Computed values

## Pb2TiSnO6 (Fm-3m), +2% [110] uniaxial strain
GGA-PBE results
calculated E_gap: 2.44 eV

## cubic PbTiO3 (Pm-3m)
HSE06 hybrid DFT results
calculated E_gap: 2.52 eV